{"compound": "ReV₅Si₂", "space_group": "P4̄m2", "method": "DFT-r2SCAN", "mean atomic volume [Å³ per atom]": 13}
{"compound": "TlAu₂Na", "space_group": "Cmcm", "method": "DFT-r2SCAN", "mean atomic volume [Å³ per atom]": 25}